DFT results

At the r²SCAN level, a Si dangling bond backed by two C and one N near the nitrided SiO2/4H-SiC(11-20) interface (0.6 Å into the 4H-SiC from interface 2, total charge +1, reaction: Si-H + H on an anion → bare Si + H2) (remark: one path at one site in one model; the reactants have a lower arrangement; the same calculation in HSE06 missed its lab check) shows an energy of the initial state relative to the neutral dangling bond alone, H2 in the gas and a hole at the valence edge of 4H-SiC of -1.32 eV.